Calculated properties

- Ra2MgP2 (Cmc21): r2SCAN+rVV10 effective mass of electrons 0.23 mₑ
- Na2AgPaS4 (P2/m): DFT (r2SCAN) hole effective mass mh* at 3° from [100] 0.51 mₑ, hole mass along the b-axis 1.1 mₑ, hole effective mass at 3° from the normal to the ab plane 5.4 mₑ
- SrAg2(CO3)2 (P-3): r2SCAN+rVV10 Ag 4d orbital occupancy per atom 9.9, Ag 4d-band center vs. VBM (occupied states) -1.74 eV, C 2p orbital occupancy per atom 1.4, C 2p-band center vs. VBM (occupied states) -6.65 eV, O 2p orbital occupancy per atom 4.8, O 2p-band center vs. VBM (occupied states) -3.76 eV
- beta-tin selenide (Cmcm): hybrid DFT (HSE06) calculated band-gap energy 0.48 eV; vs lab value: SnSe (phase not stated): band gap = 0.9 eV (indirect, bulk)